Simulation summary

Cs2K2HgSb2 (space group R-3m), (11-20) surface, 15.2 Å film by DFT-r2SCAN => surface energy σ 0.22 J m-2
TlHBr$_{2}$ (space group I4/mcm, no. 140), (100)-oriented surface, 7.3 Å thick film by HISS => EA 2.80 eV
perovskite CdSnO$_{3}$, germanium atom occupying a tin lattice site, 1/8 substitution by SevenNet-l3i5 (machine-learned potential) => substitution energy E$_{sub}$ 0.49 eV
Hf$_{2}$S$_{3}$ (space group C2/m, no. 12), (010)-oriented surface, 5.3 Å thick film by DFT-PBEsol => mean density of states in a window of roughly ±0.2 eV centred on E$_{F}$ 0.493 states/eV per atom
LaHfGe3 (space group P63/mmc), (11-20) surface, 12.8 Å film by SOGGA => mean density of states in a window of roughly ±0.2 eV centred on E$_{F}$ 0.349 states/eV per atom
CoPt$_{2}$Pd (space group R-3m, no. 166), (11-20)-oriented surface, 6.8 Å thick film by DFT-r2SCAN => computed band gap 0.00 eV
K2MnH6 (potassium manganese hydride) (space group Fm-3m), (110)-oriented surface, d_slab = 5.7 Å by PET-OMat-S (machine-learned potential) => surface energy σ 0.15 J m-2
Lu$_{3}$TeSe$_{2}$H$_{3}$ (space group R32, no. 155) by PET-OMAD-S (machine-learned potential) => B$_{0}$ 82 GPa
ordered ZrS$_{0.5}$Se$_{1.5}$ (space group Pmn2$_{1}$, no. 31), ultrathin sheet, 4L by HSEsol => computed lowest direct bandgap 1.018 eV
H$_{3}$CdSI$_{3}$ (space group P1, no. 1), ultrathin sheet, thickness 1 layer by DFT (LDA) (remark: doubtful) => EA 3.19 eV
ilmenite NiTiO$_{3}$ (space group R-3, no. 148), lead atom occupying a nickel lattice site, 1/8 substitution by OFR2 (remark: not the ground state; doubtful: it includes the strain energy of another functional's geometry) => substitution energy E$_{sub}$ 1.06 eV
Sc$_{2}$Fe$_{3}$Ir (space group R-3m, no. 166), neutral antisite iridium on the iron sublattice, pure-element reservoirs, 24-atom supercell by DFT-HSE06 (remark: doubtful: it includes the strain energy of another functional's geometry) => defect formation enthalpy ΔH$_{f}$ -1.21 eV
BaMnPtO6 (space group P312), (11-20) surface, 10.2 Å film by DFT-PBEsol => maximum local spin moment 2.023 μ_B
CaLaPd4Ga2, (11-20) film, about 9 Å thick, with Ba for the outermost Ca by DFT-HSE06 (remark: doubtful: this k-mesh is coarse for a metal) => WF 2.98 eV
La$_{2}$Cu$_{5}$PdAl (space group Cm, no. 8) by DFT-PBEsol => volume per atom 17.1 Å³ per atom
Sr2YSbO6 (space group P21/c), (010) surface, 8.8 Å film by DFT-HSE06 => IP 6.60 eV
Fe$_{2}$GeO$_{5}$ (space group Cmcm, no. 63) by DFT-PBEsol => total magnetic moment per atom 0.97 μB/atom
ordered Sn$_{0.25}$Ge$_{0.5625}$Si$_{0.1875}$ (space group P1, no. 1), neutral silicon self-interstitial, pure-element reservoirs, 32-atom supercell by DFT (LDA) (remark: doubtful: it includes the strain energy of another functional's geometry) => defect formation enthalpy ΔH$_{f}$ 1.83 eV
Si$_{7}$C (space group I-42m, no. 121), (100)-oriented surface, 7.8 Å thick film by DFT-r2SCAN => computed band gap 0.00 eV
Ru2ZnO6 (space group P42/mnm), Mo substituting for Ru, 1 in 8 by DFT-r2SCAN => substitution energy E$_{sub}$ -3.87 eV
Ta$_{2}$CS$_{2}$ (space group C2/m, no. 12) by HSE06+D3(BJ) => mean density of states in a window of roughly ±0.4 eV centred on E$_{F}$ 0.202 states/eV per atom
TiTe (space group Pnma, no. 62), (010)-oriented surface, 11.0 Å thick film by HISS+SOC => IP 4.60 eV
Sr$_{3}$MoO$_{6}$ (space group R-3, no. 148), scandium atom occupying a strontium lattice site, 1/12 substitution by DFT-HSE06 => substitution energy E$_{sub}$ -1.13 eV
Mg$_{2}$BiVO$_{6}$ (space group Cmcm, no. 63) by DSH => computed largest spacing between adjacent energy levels near the Fermi level 5.894 eV, computed energy gap between occupied and unoccupied states 5.894 eV